[r2SCAN+SOC] MgMo2Si2 (space group P4/mbm), Ta-for-Mo substitution (Ta_Mo), 1 in every 12 substituted: ΔE_sub = 0.06 eV
[LDA] α-Bi, substitutional Ag (Ag_Bi), 1 in every 32 substituted (remark: doubtful): ΔE_sub = 1.17 eV
[r2SCAN] ordered PbS0.5Se0.5 (space group Pm), Br-for-S substitution (Br_S) (site 2 of 3), 1 in every 6 substituted (remark: doubtful: it includes the strain energy of another functional's geometry): ΔE_sub = 0.05 eV
[r2SCAN+rVV10] L11 PtCu (space group R-3m), Sn-for-Pt substitution (Sn_Pt), 1 in every 16 substituted: ΔE_sub = 0.19 eV
[HSE06] Cr3Si-type V3Ni, Sb-for-Ni substitution (Sb_Ni), 1 in every 8 substituted: ΔE_sub = 0.01 eV
[AM05] Hf2S (space group P63/mmc), Mg-for-Hf substitution (Mg_Hf), 1 in every 16 substituted (remark: doubtful: it includes the strain energy of another functional's geometry): ΔE_sub = 0.78 eV
[r2SCAN] MoCoGa (space group F-43m), Ni-for-Co substitution (Ni_Co), 1 in every 8 substituted (remark: doubtful): ΔE_sub = 0.36 eV
[PBEsol] Nb6WRh (space group Pm-3), Mo substituting for W, 1 in 4: ΔE_sub = -0.04 eV
[r2SCAN+SOC] A15 Nb3Pt, Rh-for-Pt substitution (Rh_Pt), 1 in every 8 substituted: ΔE_sub = 0.57 eV
[r2SCAN+rVV10+SOC] ordered Cd0.25Zn0.75Te (space group P-4m2), Sb-for-Te substitution (Sb_Te) (next to 2 Cd and 2 Zn), 1 in every 16 substituted: ΔE_sub = 1.45 eV
[SOGGA] KNa2VO4 (space group I-42m), Hg-for-Na substitution (Hg_Na), 1 in every 8 substituted (remark: doubtful: it includes the strain energy of another functional's geometry): ΔE_sub = 3.51 eV
[r2SCAN+D4] In2SbBi (space group P-4m2), Tl substituting for In, 1 in 16: ΔE_sub = 0.60 eV
[optB88-vdW] Ge2Si13C (space group Cm), As-for-Si substitution (As_Si) (site 13 of 13), 1 in every 39 substituted (remark: doubtful: it includes the strain energy of another functional's geometry): ΔE_sub = 0.28 eV
[vdW-DF3-opt1] Ba3MgO (space group Pm-3m), Zn-for-Mg substitution (Zn_Mg), 1 in every 8 substituted (remark: doubtful: it includes the strain energy of another functional's geometry): ΔE_sub = 0.01 eV
[vdW-DF2] WMo2VTe8 (space group P-6m2), Nb-for-W substitution (Nb_W), 1 in every 4 substituted (remark: doubtful: it includes the strain energy of another functional's geometry): ΔE_sub = -1.24 eV
[LDA] Hg2Zn4STe5 (space group P1), In substituting for Zn (site 4 of 4), 1 in 12 (remark: doubtful: it includes the strain energy of another functional's geometry): ΔE_sub = 0.87 eV
[HSE06] Ca2RuNiGe2 (space group P-4m2), Ir-for-Ru substitution (Ir_Ru), 1 in every 4 substituted (remark: doubtful: it includes the strain energy of another functional's geometry): ΔE_sub = -0.23 eV
[HSE06] scheelite SrWO4 (space group I41/a), Te substituting for W, 1 in 10 (remark: doubtful: two programs disagree under PBEsol): ΔE_sub = 5.59 eV
[PBEsol+SOC] PbSe2 (space group I4/mcm), P-for-Se substitution (P_Se), 1 in every 16 substituted (remark: doubtful: it includes the strain energy of another functional's geometry): ΔE_sub = 0.80 eV
[MACE-MPA-0 (machine-learned potential)] ordered Hf0.5Ti0.5Te2 (space group P2/m), Lu-for-Hf substitution (Lu_Hf), 1 in every 4 substituted (remark: doubtful: it includes the strain energy of another functional's geometry): ΔE_sub = -0.44 eV
[r2SCAN+SOC] In3Al3N2As4 (space group P3m1), S-for-As substitution (S_As) (site 3 of 4), 1 in every 12 substituted (remark: doubtful: it includes the strain energy of another functional's geometry): ΔE_sub = -0.83 eV
[PBEsol] La4Ge2As (space group I-42d), Ga-for-Ge substitution (Ga_Ge), 1 in every 8 substituted: ΔE_sub = 0.92 eV
[HSE06] Y3CuO6 (space group P-1), Sc-for-Y substitution (Sc_Y) (6-fold site), 1 in every 9 substituted: ΔE_sub = 0.11 eV
[PBEsol] ScNi6Si6 (space group P-31m), Co-for-Ni substitution (Co_Ni), 1 in every 18 substituted: ΔE_sub = -0.03 eV